Formula, Symmetry, Case, Functional, Result
ordered LiCd0.5Zn0.5F3, R3, -1.5% biaxial strain in the (11-20) plane, PBEsol, volume 10.9 Å3/atom
LiInCl4, R-3m, at 2 GPa, PBEsol, volume change -4.889 %
ordered Ti2In0.5Al0.5N, P-6m2, +1.2% biaxial strain in the (11-20) plane, PET-OMAD-S (machine-learned potential), strain energy Es 3.435 meV/atom; ⟨σ∥⟩ (tension positive) 3.377 GPa
Zr3Sn3N8, R3, -, HSE06@PBE, calculated band gap 2.02 eV